First-principles data

Formula  Space group  Case  Method  SOC-included HSE06 gap of the input bands [eV]
Ag₂HgSiTe₄  No. 82  temperature: 600, bands: hse06, carriers: holes, doping: 19  r²SCAN's bands fitted to HSE06's (with spin-orbit coupling)  0.88
AlGeNaSn₄  No. 1  temperature: 900, bands: hse06, carriers: holes, doping: 19  r²SCAN's bands fitted to HSE06's (with spin-orbit coupling)  0.81
CaO₆Ra₂W  No. 225  temperature: 900, bands: hse06, carriers: electrons, doping: 19  r²SCAN's bands fitted to HSE06's (with spin-orbit coupling)  4.25
Zn4BiSb7  P21  temperature: 600, bands: hse06, carriers: electrons, doping: 19  r²SCAN's bands fitted to HSE06's (with spin-orbit coupling)  1.02
Cu4TiSe4  R3m  temperature: 300, bands: hse06, carriers: electrons, doping: 19  r²SCAN's bands fitted to HSE06's (with spin-orbit coupling)  0.82
AgCu₂Sc₃Se₆  No. 12  -  r²SCAN's bands fitted to HSE06's (with spin-orbit coupling)  1.63
CdHg₂MgSe₄  No. 121  -  r²SCAN's bands fitted to HSE06's (with spin-orbit coupling)  1.03
Ba3GaN3  Pnma  temperature: 900, bands: hse06, carriers: electrons, doping: 19  r²SCAN's bands fitted to HSE06's (with spin-orbit coupling)  1.97
Pb2SnGeTe4  Cm  temperature: 600, bands: hse06, carriers: electrons, doping: 19  r²SCAN's bands fitted to HSE06's (with spin-orbit coupling)  0.41
BaBi₂Mg₄Sn  No. 166  temperature: 900, bands: hse06, carriers: electrons, doping: 19  r²SCAN's bands fitted to HSE06's (with spin-orbit coupling)  0.31
PbPdTi  No. 216  temperature: 600, bands: hse06, carriers: electrons, doping: 19  r²SCAN's bands fitted to HSE06's (with spin-orbit coupling)  0.57
AgZnAuSiTe4  I-4  temperature: 300, bands: hse06, carriers: electrons, doping: 19  r²SCAN's bands fitted to HSE06's (with spin-orbit coupling)  1.03
Ga₂In₂SiTe₄  No. 5  temperature: 600, bands: hse06, carriers: electrons, doping: 19  r²SCAN's bands fitted to HSE06's (with spin-orbit coupling)  1.48
As₂SeTe₂  No. 14  temperature: 600, bands: hse06, carriers: electrons, doping: 19  r²SCAN's bands fitted to HSE06's (with spin-orbit coupling)  0.87
AlNaSn₅  No. 1  temperature: 900, bands: hse06, carriers: holes, doping: 19  r²SCAN's bands fitted to HSE06's (with spin-orbit coupling)  0.76
Ag₃As₁₂KSi₆Sn₄  No. 160  temperature: 300, bands: hse06, carriers: holes, doping: 19  r²SCAN's bands fitted to HSE06's (with spin-orbit coupling)  0.50
Bi₃LaTe₆  No. 12  temperature: 900, bands: hse06, carriers: electrons, doping: 19  r²SCAN's bands fitted to HSE06's (with spin-orbit coupling)  0.58
HfRu₂Si  No. 225  temperature: 600, bands: hse06, carriers: holes, doping: 19  r²SCAN's bands fitted to HSE06's (with spin-orbit coupling)  0.80
Sc2Se3  Fddd  temperature: 900, bands: hse06, carriers: electrons, doping: 19  r²SCAN's bands fitted to HSE06's (with spin-orbit coupling)  1.30
NaBaHgBi  F-43m  temperature: 300, bands: hse06, carriers: holes, doping: 19  r²SCAN's bands fitted to HSE06's (with spin-orbit coupling)  0.58
AuGaTe2  Ibam  temperature: 600, bands: hse06, carriers: electrons, doping: 19  r²SCAN's bands fitted to HSE06's (with spin-orbit coupling)  0.78
BiTe₂Tl  No. 160  temperature: 300, bands: hse06, carriers: holes, doping: 19  r²SCAN's bands fitted to HSE06's (with spin-orbit coupling)  0.26
Sc3Au3Sb4  I-43d  temperature: 300, bands: hse06, carriers: holes, doping: 19  r²SCAN's bands fitted to HSE06's (with spin-orbit coupling)  0.77
CoGePa  No. 216  temperature: 900, bands: hse06, carriers: holes, doping: 19  r²SCAN's bands fitted to HSE06's (with spin-orbit coupling)  0.42
SiTe₃Tl₂  No. 62  temperature: 600, bands: hse06, carriers: electrons, doping: 19  r²SCAN's bands fitted to HSE06's (with spin-orbit coupling)  0.33
GaRh3O6  Pc  temperature: 900, bands: hse06, carriers: electrons, doping: 19  r²SCAN's bands fitted to HSE06's (with spin-orbit coupling)  2.78
Bi₂PbTe₄  No. 166  temperature: 600, bands: hse06, carriers: holes, doping: 19  r²SCAN's bands fitted to HSE06's (with spin-orbit coupling)  0.28
TlInS2-III  P63/mmc  temperature: 600, bands: hse06, carriers: electrons, doping: 19  r²SCAN's bands fitted to HSE06's (with spin-orbit coupling)  0.82
Ba₄Bi₂Pt  No. 122  temperature: 600, bands: hse06, carriers: electrons, doping: 19  r²SCAN's bands fitted to HSE06's (with spin-orbit coupling)  0.42
SnGeSeS  Pmc21  temperature: 900, bands: hse06, carriers: electrons, doping: 19  r²SCAN's bands fitted to HSE06's (with spin-orbit coupling)  1.30
GeKSb  No. 166  -  r²SCAN's bands fitted to HSE06's (with spin-orbit coupling)  0.78
TlCuZrSe3  Cmcm  temperature: 600, bands: hse06, carriers: electrons, doping: 19  r²SCAN's bands fitted to HSE06's (with spin-orbit coupling)  0.98